BaSiF6 (Fm-3m) by PET-MAD-S 1.6 (machine-learned potential) => lowest zone-center optical phonon frequency (negative if imaginary) -48.52 cm-1
tetragonal SrScHfPt₂ (I4̄m2, tetragonal) by MACE-MPA-0 (machine-learned potential) => lowest zone-center optical phonon frequency (negative if imaginary) 75.87 cm-1
tetragonal Ti₃NbRu₄ (P4/mmm, tetragonal) by DFT-PBEsol => lowest zone-center optical phonon frequency (negative if imaginary) 81.93 cm-1
rhombohedral ordered Sn₀.₂Ge₀.₈S₀.₆Te₀.₄ (R3m, rhombohedral) by PET-OMAD-S (machine-learned potential) => lowest zone-center optical phonon frequency (negative if imaginary) 35.20 cm-1
Zr2TiS3Se3 (Cm) by rVV10 => lowest zone-center optical phonon frequency (negative if imaginary) -84.58 cm-1
orthorhombic La₂CoPtGe₄ (Amm2, orthorhombic) by SevenNet-0 (machine-learned potential) => lowest zone-center optical phonon frequency (negative if imaginary) 44.83 cm-1
Zr3Ti2S10 (C2/m) by r2SCAN+D3(BJ) => lowest zone-center optical phonon frequency (negative if imaginary) 44.97 cm-1
monoclinic Cu₂HgSiSSe₃ (Cm, monoclinic) by DFT-PBEsol => lowest zone-center optical phonon frequency (negative if imaginary) 34.20 cm-1
orthorhombic ordered Ga₀.₂Al₀.₈P₀.₂As₀.₈ (Imm2, orthorhombic) by PET-MAD-S 1.6 (machine-learned potential) => lowest zone-center optical phonon frequency (negative if imaginary) 75.93 cm-1
monoclinic RbNaZnS₂ (C2/c, monoclinic) by PET-MAD-S 1.6+D3(BJ) (machine-learned potential) => lowest zone-center optical phonon frequency (negative if imaginary) 38.28 cm-1
Ca4Mg3 (R-3) by PET-MAD-S 1.6 (machine-learned potential) => lowest zone-center optical phonon frequency (negative if imaginary) 61.60 cm-1
tetragonal WAgCu (I4mm, tetragonal) by EAM (force field) => lowest zone-center optical phonon frequency (negative if imaginary) 98.20 cm-1
tetragonal YScIn₂N₄ (P4mm, tetragonal) by PET-MAD-S 1.6+D3(BJ) (machine-learned potential) => lowest zone-center optical phonon frequency (negative if imaginary) 109.2 cm-1
orthorhombic ordered Hf₀.₅Ti₀.₅Te₂ (Imma, orthorhombic) by DFT-PBEsol => lowest zone-center optical phonon frequency (negative if imaginary) 52.87 cm-1
tetragonal Mn₈Si (I4/mmm, tetragonal) by SevenNet-l3i5 (machine-learned potential) => lowest zone-center optical phonon frequency (negative if imaginary) 139.4 cm-1
rhombohedral Ru₂Ir₂Co (R3m, rhombohedral) by MACE-MPA-0 (machine-learned potential) => lowest zone-center optical phonon frequency (negative if imaginary) 76.02 cm-1